Calculated properties

| formula | space group | method | result |
|---|---|---|---|
| tetragonal lithium tetrahydroberyllate (Li2BeH4) | P-42c | a fit to the RPA's screening (on r2SCAN's bands) | inverse range of the screening 1.05 Å⁻¹ |
| triclinic strontium molybdate(IV) (SrMoO3) | P-1 | r2SCAN+U | theoretical least direct gap 1.07 eV |
| rhombohedral Rb3Mo2Cl9 | R3m | r2SCAN+rVV10 | density 3.46 g/cm³; energy above competing phases 6 meV/atom; cohesive energy 3.66 eV/atom |
| trigonal europium digermanide (EuGe2) | P-3m1 | DFT-PBE | largest atomic moment 6.74 μB; magnetisation 1.12 T; size of the spin polarisation at Fermi level 55 %; lead of parallel spins over the best other order 2 meV per magnetic atom |